Calculated properties

Formula; Space group; Case; Functional; Remark; Result
single Ag atom on freestanding GaS monolayer with one S vacancy in the top S layer; -; adsorption from the upper side, 63 sheet atoms per supercell; HSE06+rVV10 on r2SCAN+rVV10 geometries; -; "HOMO energy referenced to vacuum at the atom-bearing face -4.67 eV; lowest unoccupied molecular orbital (LUMO) energy with respect to the vacuum on the atom's side of the sheet -3.81 eV"
monoclinic ZrO2; -; H interstitial complexed with a H interstitial, charge +1, spin 1/2, about C1 symmetry, nucleus: Zr with 7 O at 2.13 to 2.25 Å and 1 H at 2.39 Å, with the most spin; hybrid DFT (HSE06); "hardly checked against measurements for such a metal; this charge is never the stable one; much of the isotropic part may be the PAW potential's error; the isotropic part is numerically unsure by about 3 MHz; the orbital term is left out, and may be large; the isotropic part lacks core polarization"; isotropic ⁹¹Zr HFCC 63.0 MHz
amorphous InGaZnO_x (In/Ga/Zn molar ratio 1/1/2); -; hydroxyl's O at interstitial H (charge +1); r2SCAN with half a core hole; "such values missed their lab check; a learned potential made the glass; some sites include a lasting rearrangement of the glass"; "1σ spread in the O K-edge centroid shift across 16 sites 0.25 eV; average shift in the center of gravity of the O K-edge absorption relative to the same atom without the defect (3 sites with 1 Ga and 1 Zn nearest neighbors) 1.31 eV; average shift in the center of gravity of the O K-edge absorption relative to the same atom without the defect (4 sites with 2 In and 1 Zn nearest neighbors) 1.39 eV; average shift in the center of gravity of the O K-edge absorption relative to the same atom without the defect (3 sites with 1 In and 2 Zn nearest neighbors) 1.37 eV"
gas-phase dissociative ionization e⁻ + GeMe3(SMe) → GeMe3⁺ + SMe + 2 e⁻; -; -; PBE0-D3(BJ)//ωB97X-D3(BJ); not checked against measurements; thermochemical threshold Eth(0 K) 9.58 eV
reaction CO* → C* + O* on Rh(111) precovered with 4.0 CHC per nm²; -; simulation cell of 1.01 nm² in the surface plane; harmonic transition-state theory on rev-vdW-DF2; "this method missed its lab check on clean surfaces' barriers; the barrier may be too high, as the path starts above the reactants' lowest state; the surface itself rearranges; the layer rearranges into a higher form than its reference, and a lower one may exist"; log10 of the reactive sticking coefficient at 300 °C, neglecting site blocking by the layer -15.8
amorphous Sn-Zn oxide (Sn:Zn = 1:2); -; -; DFT (r2SCAN); "a learned potential made the glass; not checked against measurements"; "Zn coordination number distribution, CN = 3 4 %; Zn coordination number distribution, CN = 4 69 %; Zn coordination number distribution, CN = 5 27 %; Zn coordination number distribution, CN = 6 0 %"
bixbyite In2O3; Ia-3, No. 206; N substituting for O, charge +3, spin 1, about C1 symmetry, nucleus: In with 5 O at 2.09 to 2.19 Å, 2.62 Å from the atom with the most spin; PBEsol on HSE06 geometries; the isotropic part lacks core polarization; "indium-115 isotropic HFC constant -18.5 MHz; axial component of the ¹¹⁵In hyperfine tensor, (A∥ − a_iso)/2 4.61 MHz"
gas-phase reaction MoO2Br2 + Si(OH)(OSiH3)3 → MoO2(OH)Br + SiBr(OSiH3)3; -; "second reactant: a molecular model of a lone silanol; surface modeled: silica"; transition-state theory with Eckart tunneling on PBE0-D3(BJ)//ωB97X-D3(BJ); not checked against measurements; "log₁₀[k∞(100 °C)/(cm³ molec⁻¹ s⁻¹)] -28.5; log₁₀[k∞(200 °C)/(cm³ molec⁻¹ s⁻¹)] -26.1; log₁₀[k∞(300 °C)/(cm³ molec⁻¹ s⁻¹)] -24.5; log₁₀[k∞(400 °C)/(cm³ molec⁻¹ s⁻¹)] -23.4"